First-principles data

Formula; System; Theory; Remark; Result
hydroxylated monoclinic HfO2(-111), with 2.3 terminal OH, 2.3 bridging OH and 2.3 H2O per nm²; "C atom (in C4H12NSi; bonded to 2 H, N and C; C-N 1.48 Å, C-C 1.52 Å) of the adsorbed product of the step O-H* + SiH2(NEt2)2 → O-SiH2(NEt2)* + HNEt2, coverage 0.76 per nm²"; r2SCAN on r2SCAN+rVV10 geometries; the product may have lower forms; "ground-state Bader charge of C 0.36 e; Q_Bader of C (final state, incl. core-hole charge) -0.77 e; number of electrons gained by the adsorbate on core-hole formation from Bader analysis, which overestimates the charge transfer 0.13"
pristine β-Si3N4(0001); C atom (bonded to H and 2 C) of intact adsorbed RuCp2, surface coverage 0.67 nm⁻²; r2SCAN on r2SCAN+rVV10 geometries; "the surface is metastable, as it has a lower form; partly dissociated, with a bond stretched by over 18%; less sure, as electrons probably drifted into a level that the hole pulls down"; "Q_Bader of C (final state, incl. core-hole charge) -1.20 e; number of electrons gained by the adsorbate on core-hole formation from Bader analysis, which overestimates the charge transfer 0.43"